r²SCAN run on amorphous phase of In-Ga-Zn-O with 10:1:1 cation stoichiometry, O atom (bonded to 4 In; 1.88 Å from the defect) at an O vacancy holding one H (charge -1; as H on metal; the missing O was bonded to 4 In; nearest metals In at 1.7 Å, In at 1.9 Å, In at 2.2 Å, In at 3.1 Å and In at 3.7 Å) (remark: such values missed their lab check; a learned potential made the glass; it may ionize in a larger cell; metals trap two of the electrons, and in HSE06 such forms are almost never as stable as charge +1) finished: ¹⁷O quadrupole coupling constant (C_Q) = 2.48 MHz, quadrupolar asymmetry parameter ηQ = 0.53
HSE06 on r²SCAN geometries run on InGaZnO4 (amorphous, low density, 5.53 g/cm³), O atom (bonded to 2 In and 1 Zn at 1.87 to 2.14 Å), pristine, quenched model 5 (remark: such values missed their lab check; a learned potential made the glass) finished: ¹⁷O quadrupole coupling constant (C_Q) = 3.60 MHz
r²SCAN run on glassy In2O3, O atom (bonded to 4 In at 2.11 to 2.23 Å), pristine, quenched model 4 (remark: such values missed their lab check; a learned potential made the glass) finished: ¹⁷O quadrupole coupling constant (C_Q) = 1.88 MHz, quadrupolar asymmetry parameter ηQ = 0.17
LAK on r²SCAN geometries run on amorphous phase of In-Ga-Zn-O with 4:2:3 cation stoichiometry, O atom (bonded to 1 Ga and 3 Zn; 2.64 Å from the defect) at an O vacancy holding one H (charge -1; as H on metal; the missing O was bonded to 1 In, 1 Ga and 2 Zn; nearest metals Zn at 1.6 Å, In at 2.0 Å, In at 2.2 Å, Zn at 2.3 Å and Ga at 3.0 Å) (remark: such values missed their lab check; a learned potential made the glass; it may ionize in a larger cell; metals trap two of the electrons, and in HSE06 such forms are almost never as stable as charge +1) finished: ¹⁷O quadrupole coupling constant (C_Q) = 3.66 MHz
r²SCAN run on amorphous oxide of Ga and Zn in the atomic ratio 1:5, O atom (bonded to 2 Ga and 1 Zn; 3.62 Å from the defect) at an O vacancy (charge +2; the missing O was bonded to 1 Ga and 3 Zn; nearest metals Zn at 2.1 Å, Zn at 2.2 Å, Zn at 2.3 Å, Ga at 2.4 Å and Zn at 3.5 Å) (remark: such values missed their lab check; a learned potential made the glass; includes a lasting rearrangement of the glass) finished: ¹⁷O quadrupole coupling constant (C_Q) = 4.00 MHz, quadrupolar asymmetry parameter ηQ = 0.66
r²SCAN run on amorphous oxide of In and Ga in the atomic ratio 1:1, O atom (bonded to 2 In and 1 Ga; 3.52 Å from the defect) at an O vacancy (charge 0; the missing O was bonded to 4 In; nearest metals In at 1.7 Å, In at 2.1 Å, In at 2.5 Å, In at 2.6 Å and Ga at 3.8 Å) (remark: such values missed their lab check; a learned potential made the glass; includes a lasting rearrangement of the glass) finished: ¹⁷O quadrupole coupling constant (C_Q) = 5.76 MHz, quadrupolar asymmetry parameter ηQ = 0.32
LAK on r²SCAN geometries run on amorphous oxide of In and Zn in the atomic ratio 1:3, O atom (bonded to 3 In and 1 Zn; 3.41 Å from the defect) at interstitial H (charge -1; as H on metal; nearest metals Zn at 1.6 Å, Zn at 1.9 Å, In at 2.9 Å, Zn at 3.0 Å and Zn at 3.0 Å) (remark: such values missed their lab check; a learned potential made the glass; usually not the lowest form at this charge) finished: ¹⁷O quadrupole coupling constant (C_Q) = 4.02 MHz
HSE06 on r²SCAN geometries run on amorphous In-Ga oxide (In:Ga = 1:2), O atom (bonded to 3 Ga; 3.52 Å from the defect) at an O vacancy holding two H (charge +2; as one H on metal and a hydroxyl; the missing O was bonded to 4 Ga; nearest metals Ga at 1.8 Å, Ga at 2.0 Å, Ga at 2.2 Å, Ga at 2.2 Å and Ga at 3.3 Å) (remark: such values missed their lab check; a learned potential made the glass) finished: ¹⁷O quadrupole coupling constant (C_Q) = 7.03 MHz
LAK on r²SCAN geometries run on amorphous phase of In-Ga-Zn-O with 2:2:1 cation stoichiometry, O atom (bonded to 1 In and 2 Ga at 1.85 to 2.15 Å), pristine, quenched model 3 (remark: such values missed their lab check; a learned potential made the glass) finished: ¹⁷O quadrupole coupling constant (C_Q) = 3.84 MHz
r²SCAN run on amorphous In-Ga oxide (In:Ga = 1:5), O atom (bonded to 1 In and 2 Ga; 3.42 Å from the defect) at interstitial H (charge -1; as H on metal; nearest metals Ga at 1.6 Å, Ga at 2.6 Å, Ga at 3.1 Å, Ga at 3.2 Å and Ga at 3.3 Å) (remark: such values missed their lab check; a learned potential made the glass; usually not the lowest form at this charge) finished: ¹⁷O quadrupole coupling constant (C_Q) = 6.85 MHz, quadrupolar asymmetry parameter ηQ = 0.16
r²SCAN run on amorphous oxide of Ga and Zn in the atomic ratio 5:1, O atom (bonded to 3 Ga at 1.82 to 1.92 Å), pristine, quenched model 2 (remark: such values missed their lab check; a learned potential made the glass) finished: ¹⁷O quadrupole coupling constant (C_Q) = 4.39 MHz, quadrupolar asymmetry parameter ηQ = 0.64
LAK on r²SCAN geometries run on amorphous phase of In-Ga-Zn-O with 1:3:6 cation stoichiometry, O atom (bonded to 2 Ga and 2 Zn; 2.66 Å from the defect) at an O vacancy holding one H (charge -1; as H on metal; the missing O was bonded to 1 In, 1 Ga and 2 Zn; nearest metals Ga at 1.9 Å, Zn at 2.0 Å, Zn at 2.3 Å, In at 2.9 Å and Zn at 3.5 Å) (remark: such values missed their lab check; a learned potential made the glass; it may ionize in a larger cell; metals trap two of the electrons, and in HSE06 such forms are almost never as stable as charge +1) finished: ¹⁷O quadrupole coupling constant (C_Q) = -2.82 MHz
HSE06 on r²SCAN geometries run on amorphous phase of In-Ga-Zn-O with 1:4:1 cation stoichiometry, O atom (bonded to 3 Ga; 3.25 Å from the defect) at an O vacancy (charge +2; the missing O was bonded to 1 In and 2 Ga; nearest metals Ga at 2.4 Å, In at 2.5 Å, Ga at 2.9 Å, Ga at 2.9 Å and Ga at 3.3 Å) (remark: such values missed their lab check; a learned potential made the glass) finished: ¹⁷O quadrupole coupling constant (C_Q) = 4.82 MHz
LAK on r²SCAN geometries run on amorphous phase of In-Ga-Zn-O with 2:1:1 cation stoichiometry, O atom (bonded to 1 Ga and 2 Zn at 1.84 to 1.89 Å), pristine, quenched model 6 (remark: such values missed their lab check; a learned potential made the glass) finished: ¹⁷O quadrupole coupling constant (C_Q) = 5.32 MHz
HSE06 on r²SCAN geometries run on amorphous phase of In-Ga-Zn-O with 1:2:1 cation stoichiometry, O atom (bonded to 1 In, 1 Ga and 2 Zn; 3.42 Å from the defect) at an O vacancy holding one H (charge -1; as H on metal; the missing O was bonded to 1 In, 2 Ga and 1 Zn; nearest metals Ga at 1.8 Å, In at 2.0 Å, In at 2.2 Å, Zn at 2.5 Å and In at 3.2 Å) (remark: such values missed their lab check; a learned potential made the glass; the structure isn't a minimum in HSE06; metals trap two of the electrons, and in HSE06 such forms are almost never as stable as charge +1) finished: ¹⁷O quadrupole coupling constant (C_Q) = 1.29 MHz
LAK on r²SCAN geometries run on amorphous oxide of Ga and Zn in the atomic ratio 1:2, O atom (bonded to 1 Ga and 2 Zn; 2.65 Å from the defect) at interstitial H (charge -1; as H on metal; nearest metals Zn at 1.7 Å, Zn at 1.7 Å, Zn at 2.6 Å, Ga at 2.6 Å and Zn at 3.4 Å) (remark: such values missed their lab check; a learned potential made the glass; usually not the lowest form at this charge) finished: ¹⁷O quadrupole coupling constant (C_Q) = 4.86 MHz
r²SCAN run on amorphous phase of In-Ga-Zn-O with 2:1:2 cation stoichiometry, O atom (bonded to 1 In, 1 Ga and 1 Zn; 2.95 Å from the defect) at interstitial H (charge -1; as H on metal; nearest metals Zn at 1.6 Å, In at 2.0 Å, Zn at 2.8 Å, Zn at 3.5 Å and Zn at 3.6 Å) (remark: such values missed their lab check; a learned potential made the glass; usually not the lowest form at this charge) finished: ¹⁷O quadrupole coupling constant (C_Q) = 5.28 MHz, quadrupolar asymmetry parameter ηQ = 0.50
r²SCAN run on amorphous oxide of In and Zn in the atomic ratio 2:1, O atom (bonded to 4 In; 3.16 Å from the defect) at an O vacancy holding one H (charge +1; as H on metal; the missing O was bonded to 3 In; nearest metals In at 2.0 Å, In at 2.1 Å, In at 2.8 Å, In at 3.3 Å and In at 3.7 Å) (remark: such values missed their lab check; a learned potential made the glass) finished: ¹⁷O quadrupole coupling constant (C_Q) = -2.15 MHz, quadrupolar asymmetry parameter ηQ = 0.74
r²SCAN run on amorphous phase of In-Ga-Zn-O with 5:1:3 cation stoichiometry, O atom (bonded to 4 Zn; 3.13 Å from the defect) at an O vacancy (charge +2; the missing O was bonded to 2 In and 2 Zn; nearest metals Zn at 2.3 Å, In at 2.6 Å, Zn at 2.8 Å, In at 2.8 Å and Ga at 3.1 Å) (remark: such values missed their lab check; a learned potential made the glass; includes a lasting rearrangement of the glass) finished: ¹⁷O quadrupole coupling constant (C_Q) = 1.90 MHz, quadrupolar asymmetry parameter ηQ = 0.57
LAK on r²SCAN geometries run on amorphous oxide of In and Zn in the atomic ratio 5:1, O atom (bonded to 3 In and 1 Zn; 3.51 Å from the defect) at interstitial H (charge +1; as a hydroxyl; nearest metals Zn at 2.6 Å, In at 2.7 Å, Zn at 2.8 Å, In at 2.9 Å and In at 3.2 Å) (remark: such values missed their lab check; a learned potential made the glass) finished: ¹⁷O quadrupole coupling constant (C_Q) = -1.76 MHz
LAK on r²SCAN geometries run on amorphous oxide of In and Ga in the atomic ratio 3:1, O atom (bonded to 3 In and 1 Ga; 3.25 Å from the defect) at an O vacancy holding one H (charge +1; as H on metal; the missing O was bonded to 4 In; nearest metals In at 2.1 Å, In at 2.2 Å, In at 2.3 Å, In at 3.0 Å and Ga at 3.3 Å) (remark: such values missed their lab check; a learned potential made the glass) finished: ¹⁷O quadrupole coupling constant (C_Q) = 1.79 MHz
LAK on r²SCAN geometries run on amorphous oxide of In and Zn in the atomic ratio 1:2, O atom (bonded to 2 In and 2 Zn at 2.02 to 2.16 Å), pristine, quenched model 1 (remark: such values missed their lab check; a learned potential made the glass) finished: ¹⁷O quadrupole coupling constant (C_Q) = 1.59 MHz
LAK on r²SCAN geometries run on amorphous phase of In-Ga-Zn-O with 3:1:2 cation stoichiometry, O atom (bonded to 1 In, 1 Ga and 2 Zn; 3.94 Å from the defect) at interstitial H (charge -1; as H on metal; nearest metals Zn at 1.8 Å, In at 1.9 Å, Zn at 2.5 Å, In at 2.7 Å and Ga at 3.3 Å) (remark: such values missed their lab check; a learned potential made the glass; usually not the lowest form at this charge; includes a lasting rearrangement of the glass; the sign means little, as η is near 1) finished: ¹⁷O quadrupole coupling constant (C_Q) = 1.89 MHz
HSE06 on r²SCAN geometries run on amorphous phase of In-Ga-Zn-O with 4:1:1 cation stoichiometry, O atom (bonded to 3 In and 1 Zn; 3.29 Å from the defect) at an O vacancy (charge +2; the missing O was bonded to 3 In and 1 Zn; nearest metals In at 2.4 Å, In at 2.6 Å, Zn at 2.6 Å, In at 2.7 Å and In at 3.3 Å) (remark: such values missed their lab check; a learned potential made the glass) finished: ¹⁷O quadrupole coupling constant (C_Q) = 2.76 MHz